DFT results

GeSi3O8 in Cmmm, +1.6% biaxial strain in the (001) plane by SevenNet-0 (machine-learned potential) → cell volume per atom 8.6 Å³/atom
SiGe in R-3m, #166 by DFT (PBE) → cell volume per atom 22.1 Å³/atom